First-principles data

| crystal | symmetry | system | functional | remark | formation energy E_f [eV] |
|---|---|---|---|---|---|
| Mg3Zn2O5 | C2/m, #12 | neutral vacancy on the O sublattice (next to 2 Mg and 4 Zn), 30-atom simulation cell, with respect to the elemental phases | SevenNet-l3i5 (machine-learned potential) | - | 4.75 |
| InGa3As2Sb2 | Amm2 | neutral Sb-on-As antisite, 32-atom cell, from the pure elements | PBE | - | 0.27 |
| Mg4ZnS5 | C2/m, #12 | neutral vacancy on the S sublattice (next to 5 Mg and 1 Zn), 30-atom simulation cell, with respect to the elemental phases | PBE | - | 3.04 |
| Pt2Al3 | P-3m1, #164 | neutral native Pt interstitial, Al-rich case, periodic cell with 30 atoms | r2SCAN | - | 2.58 |
| HfTi7N4 | Amm2, #38 | neutral vacancy on the N sublattice (site 1 of 3), 24-atom simulation cell, with respect to the elemental phases | r2SCAN | - | 4.60 |
| galena (PbS) | Fm-3m | neutral Pb-on-S antisite, 32-atom cell, S-rich | SevenNet-0 (machine-learned potential) | - | 3.17 |
| Si3H | - | neutral vacancy on the H sublattice in a sheet, Si-rich case, periodic cell with 32 atoms | LDA | doubtful | 1.48 |
| Ge4SSe7 | C2, #5 | neutral vacancy on the Ge sublattice (next to 4 Se), 36-atom simulation cell, with respect to the elemental phases | PBE | - | 2.25 |
| Sc5InN6 | P-3m1, #164 | neutral vacancy on the Sc sublattice (site 3 of 3), 48-atom simulation cell, with respect to the elemental phases | r2SCAN | - | 10.28 |
| InGa2PAs2 | Imm2, #44 | neutral As-on-P antisite, 30-atom simulation cell, with respect to the elemental phases | LDA | doubtful: it includes the strain energy of another functional's geometry | 0.04 |
| Föppl-structure dilithium peroxide | - | neutral vacancy on the Li sublattice (site 2 of 2), O-rich case, periodic cell with 32 atoms | PBE | - | 0.44 |
| ZrSi2 | Cmcm | neutral Si vacancy (next to 4 Si and 4 Zr), 30-atom cell, Si-rich | PBEsol | - | 1.94 |
| YSc4N5 | R-3m | neutral N vacancy (site 3 of 3), 30-atom cell, from the pure elements | vdW-DF2 | doubtful: it includes the strain energy of another functional's geometry | 4.06 |
| WC-type niobium(III) nitride | - | neutral vacancy on the N sublattice, Nb-rich case, periodic cell with 36 atoms | SevenNet-l3i5 (machine-learned potential) | - | 1.27 |
| Ga3Al2P5 | Cm, #8 | neutral vacancy on the Al sublattice (site 2 of 2), 30-atom simulation cell, with respect to the elemental phases | LDA | doubtful: it includes the strain energy of another functional's geometry | 4.99 |
| Ni2AsSb | P-6m2, #187 | neutral vacancy on the Sb sublattice, 32-atom simulation cell, with respect to the elemental phases | r2SCAN | doubtful: it includes the strain energy of another functional's geometry | 1.71 |